DFT results

Task: estimate the DFT (r2SCAN) result for Ta2W5 (R-3m).
Answer: density of electronic states g(E) within roughly 0.2 eV on either side of the Fermi level 0.357 states/eV per atom

Q: What does optB88-vdW give for In5N4P (R3m) (-2.25% uniaxial strain along [0001], other dimensions held)?
A: The density of electronic states g(E) within roughly 0.2 eV on either side of the Fermi level is 0.067 states/eV per atom.

Q: What does DFT (LDA) give for cubic Ta3Se (Pm-3n, No. 223)?
A: The density of electronic states g(E) within roughly 0.2 eV on either side of the Fermi level is 0.518 states/eV per atom.

Task: estimate the DFT-PBEsol result for cubic Mn2CoSn (F-43m, No. 216) (-1% biaxial strain in the (111) plane) (remark: doubtful).
Answer: density of electronic states g(E) within roughly 0.2 eV on either side of the Fermi level 1.035 states/eV per atom, ⟨v_F⟩ 1.028 10⁵ m/s, spin polarization near E_F 88.21 %, maximum site-projected spin moment 2.917 Bohr magnetons, strain energy 2.589 meV atom⁻¹ and average in-plane normal stress (+ tensile, − compressive) -3.435 GPa

Task: estimate the DFT (r2SCAN) result for orthorhombic IrCu2Al4 (Cmmm, No. 65).
Answer: density of electronic states g(E) within roughly 0.2 eV on either side of the Fermi level 0.228 states/eV per atom, Hill shear modulus 96.64 GPa, aggregate Young's modulus Y (VRH) 239.0 GPa, ν_H 0.236, polycrystalline longitudinal sound velocity 6.291 km s⁻¹ and aggregate shear-wave velocity V_S 3.696 km s⁻¹

Q: What does optPBE-vdW give for orthorhombic HfPdGeSi (Pmn2_1, No. 31) (on the lattice of TiPdGeSi)?
A: The density of electronic states g(E) within roughly 0.2 eV on either side of the Fermi level is 0.378 states/eV per atom.

Q: What does DFT (LDA) give for zirconium carbosulfide MAX phase (+3% biaxial strain in the (10-10) plane, other dimensions held)?
A: The density of electronic states g(E) within roughly 0.2 eV on either side of the Fermi level is 0.221 states/eV per atom.

Task: estimate the DFT-PBEsol result for orthorhombic Rh2Ni2Mg3In (Fmmm, No. 69) (+1.5% biaxial strain in the (100) plane).
Answer: density of electronic states g(E) within roughly 0.2 eV on either side of the Fermi level 0.257 states/eV per atom, strain energy 3.478 meV atom⁻¹ and average in-plane normal stress (+ tensile, − compressive) 2.609 GPa

Q: What does WC give for rhombohedral Ta5V2 (R-3m, No. 166)?
A: The density of electronic states g(E) within roughly 0.2 eV on either side of the Fermi level is 1.494 states/eV per atom.

Q: What does r2SCAN+D3(BJ) give for tetragonal TaPt (P4/nmm, No. 129) (+1.5% biaxial strain in the (100) plane)?
A: The density of electronic states g(E) within roughly 0.2 eV on either side of the Fermi level is 0.419 states/eV per atom, the ⟨v_F⟩ is 6.155 10⁵ m/s, the strain energy is 5.859 meV atom⁻¹ and the average in-plane normal stress (+ tensile, − compressive) is 3.615 GPa.

Q: What does DFT (LDA) give for CrB-type YGe (+1.2% shear strain between [010] and [100])?
A: The density of electronic states g(E) within roughly 0.2 eV on either side of the Fermi level is 0.493 states/eV per atom, the ⟨v_F⟩ is 4.590 10⁵ m/s, the strain energy is 0.541 meV atom⁻¹ and the stress in shear is 0.668 GPa.

Task: estimate the revTPSS result for monoclinic In3GaS4Te2 (Cm, No. 8).
Answer: density of electronic states g(E) within roughly 0.2 eV on either side of the Fermi level 0.066 states/eV per atom

Q: What does HISS give for cubic Pd2AgAs (Fm-3m, No. 225) (on the lattice of Pd2AgSb)?
A: The density of electronic states g(E) within roughly 0.2 eV on either side of the Fermi level is 0.307 states/eV per atom and the ⟨v_F⟩ is 8.937 10⁵ m/s.

Task: estimate the optPBE-vdW result for cubic MnAl (manganese aluminum) (Pm-3m, No. 221) (-1.6% biaxial strain in the (110) plane).
Answer: density of electronic states g(E) within roughly 0.2 eV on either side of the Fermi level 1.060 states/eV per atom, ⟨v_F⟩ 2.585 10⁵ m/s, spin polarization near E_F -82.69 %, maximum site-projected spin moment 1.834 Bohr magnetons and average in-plane normal stress (+ tensile, − compressive) -4.528 GPa
As measured, unstrained MnAl (τ, P4/mmm) has an ordered moment of 1.94 μB (for Mn).

Q: What does HSE06+D3(BJ) give for Pd5SnSe2 (I4/mmm) (-3% biaxial strain in the (001) plane)?
A: The density of electronic states g(E) within roughly 0.2 eV on either side of the Fermi level is 0.230 states/eV per atom, the strain energy is 17.75 meV atom⁻¹ and the average in-plane normal stress (+ tensile, − compressive) is -6.045 GPa.

Task: estimate the LAK result for Nb4AsP3 (Pmm2) (-4.5% biaxial strain in the (001) plane, other dimensions held).
Answer: density of electronic states g(E) within roughly 0.2 eV on either side of the Fermi level 0.132 states/eV per atom